First-principles data

formula; space group; case; method; remark; result
SrCoSeO2; P4/mmm; on the lattice of SrCoSO2; DFT (PBE); -; maximum spin magnetic moment on a single atom 1.841 μ_B
MnBi2S4; -; sheet, -1% biaxial strain in its plane; DFT (PBEsol); -; "maximum spin magnetic moment on a single atom 4.243 μ_B; strain energy 1.785 meV per atom; mean normal membrane stress (tension positive) -1.371 N/m"
Fe3SO6; R3; -; PBE+U; -; maximum spin magnetic moment on a single atom 4.190 μ_B
KNaFeF4; I4mm; -; DFT (r2SCAN); -; maximum spin magnetic moment on a single atom 3.344 μ_B
InFeTiO4; Imma; -; DFT (r2SCAN); -; maximum spin magnetic moment on a single atom 3.660 μ_B
Mn2CuAs2O8; P21/c; -; DFT (r2SCAN); -; maximum spin magnetic moment on a single atom 4.510 μ_B
Tl4CoO3; C2/c; -; PBE+U; -; maximum spin magnetic moment on a single atom 2.560 μ_B
LiNiO2 (lithium nickel oxide); P4/mmm; keeping the LiTiO2 lattice; LAK; doubtful; maximum spin magnetic moment on a single atom 1.433 μ_B
Li3Fe3PdO8; R-3m; -1.6% biaxial strain in the (0001) plane; AM05+U; -; maximum spin magnetic moment on a single atom 4.269 μ_B
Ba2MnHgS4; P4/mmm; [100], [001] shear strain component = +3%; hybrid DFT (HSE06); -; maximum spin magnetic moment on a single atom 4.213 μ_B
FeBi2O4; P4/ncc; -; DFT (r2SCAN); -; maximum spin magnetic moment on a single atom 3.640 μ_B
Nd2AlGaO6; R-3; +3% biaxial strain in the (0001) plane; revTPSS; -; maximum spin magnetic moment on a single atom 2.787 μ_B
tetragonal Ba2CoSi2O7; -; [110], [001] shear strain component = +1.5%; DFT (PBEsol); -; "maximum spin magnetic moment on a single atom 2.542 μ_B; strain energy 0.448 meV per atom; shearing stress (τ) 0.628 GPa"
ScBi2FeO6; R3; -2% biaxial strain parallel to (0001); DFT (PBE); -; "maximum spin magnetic moment on a single atom 3.927 μ_B; strain energy 9.304 meV per atom; average in-plane stress (σxx + σyy)/2 (tensile > 0) -5.435 GPa"
cubic perovskite PbVO3; -; -; DFT (PBEsol); doubtful; maximum spin magnetic moment on a single atom 0.317 μ_B
Ba2FeIn2O6; C2/m; -; DFT (r2SCAN); -; maximum spin magnetic moment on a single atom 3.500 μ_B